r2SCAN predicts that Ti3InN [Pm-3m, No. 221] (ISPIN = 1) has a formation energy from the elements of -0.97 eV per atom.

r2SCAN gives Mg15Ti2O14NF4 [P-3m1, No. 164] a formation energy from the elements of -3.02 eV per atom.